BiAlO3 (P63/mmc) by DFT (r2SCAN) => density 7.365 g/cm^3, average nearest-neighbor distance ⟨dNN⟩ 1.963 angstrom, lattice parameter along the a axis 3.500 angstrom, length of lattice vector c 12.07 angstrom, mean Bi-site bond distance (CN = 6) 2.352 angstrom; vs observed: BiAlO3 (perovskite, R3c): density 8.201 g/cm³ (from unit-cell volume)
BAlNP (R3m) by DFT (PBEsol) => density 3.003 g/cm^3, average nearest-neighbor distance ⟨dNN⟩ 1.766 angstrom, lattice parameter along the a axis 3.159 angstrom, length of lattice vector c 15.89 angstrom, mean first-shell distance ⟨R⟩ for the B site 1.590 angstrom
VNbC2 (P-6m2) by DFT (PBEsol) => density 5.942 g/cm^3, average nearest-neighbor distance ⟨dNN⟩ 2.063 angstrom, lattice parameter along the a axis 3.573 angstrom, length of lattice vector c 4.243 angstrom, mean V-site bond distance (CN = 5) 2.086 angstrom
Ge2ZrTiO6 (Pmm2) by DFT (PBE) => density 4.539 g/cm^3, average nearest-neighbor distance ⟨dNN⟩ 1.960 angstrom, lattice parameter along the a axis 3.887 angstrom, lattice parameter b 7.705 angstrom, length of lattice vector c 4.646 angstrom, mean Ge-site bond distance (CN = 8) 2.591 angstrom